crystal & system & theory & remark & Ga 2p core-level binding energy shift relative to the Ga average in the defect-free film [eV] \\
\hline
low-density a-InGaZnO4 (ρ = 5.53 g/cm³) & Ga atom (neighbours O at 1.86, 1.93, 1.94 and 2.10 Å; H at 1.74 Å; nearest metal Zn at 3.14 Å; 1.74 Å from the defect) at interstitial H (charge -1; as H on metal; nearest metals Ga at 1.7 Å, Zn at 1.8 Å, Zn at 2.1 Å, Zn at 3.3 Å and Ga at 3.7 Å) & LAK ΔSCF on r²SCAN geometries & not checked against measurements; a learned potential made the glass; usually not the lowest form at this charge; includes a lasting rearrangement of the glass; without the cell's charged background, about 0.2 eV higher per unit of positive charge & -0.15 \\